Simulation summary

r2SCAN run on Y2MnAlC [P4/mmm] finished: elastic constant (C11) = 204 GPa, elastic constant (C12) = 15.0 GPa, elastic constant (C13) = 43.5 GPa, elastic constant (C33) = 178 GPa, elastic constant (C44) = 74.4 GPa, elastic constant (C66) = 37.0 GPa
r2SCAN run on CoNiCu [P4/nmm] finished: site moments (Co) = 1.98 μB, site moments (Ni) = 0.61 μB
r2SCAN+rVV10 run on K3Ce3HfS8 [R-3m] finished: distance to the next valence band of its spin = 0.00 eV, distance to the valence top of the other spin = 0.03 eV
r2SCAN+rVV10 run on Tl₂PbNpS₄ [P2/m] finished: formation energy = -1.05 eV/atom
r2SCAN run on AuAs2 [Pa-3] finished: electrons per atom (filled shells, Au 5d) = 9.3, band centre from the Fermi level (filled shells, Au 5d) = -5.56 eV, electrons per atom (filled shells, As 4s) = 1.8, band centre from the Fermi level (filled shells, As 4s) = -11.11 eV, electrons per atom (filled shells, As 4p) = 3.4, band centre from the Fermi level (filled shells, As 4p) = -3.79 eV
r2SCAN+rVV10 shifted to the HSE06 gap run on Al2BiAs [I-42d] finished: refractive index at long wavelengths = 3.30, electronic permittivity = 10.9, refractive index at 589 nm = 3.97, birefringence at long wavelengths = 0.007, birefringence at 589 nm = 0.011, onset of direct absorption at 1 per μm = 1.56 eV
r2SCAN run on CrMnP [P-62m] finished: nearest neighbours (Mn–P) = 2.35 Å, nearest neighbours (Cr–P) = 2.46 Å
r2SCAN shifted to the HSE06 gap run on FrK₂PdF₅ [P4/mbm] finished: refractive index at long wavelengths = 1.56, electronic permittivity = 2.45, refractive index at 589 nm = 1.58, birefringence at long wavelengths = 0.022, birefringence at 589 nm = 0.024, Abbe number = 59